{"formula": "4H-silicon carbide", "case": "Pt diffusing interstitially, path: the lowest for long-range travel within one plane, charge +2", "xc": "DFT (PBEsol)", "remark": "a rival form or path lies close; not checked against measurements", "migration volume (positive if pressure raises the barrier) [Å³]": -0.1, "slope of the migration barrier with tensile biaxial strain in the (001) plane [meV/%]": 76, "slope of the migration barrier with tensile strain under uniaxial stress along [100] (minimum over orientations) [meV/%]": -17, "slope of the migration barrier with tensile strain under uniaxial stress along [100] (maximum over orientations) [meV/%]": 124}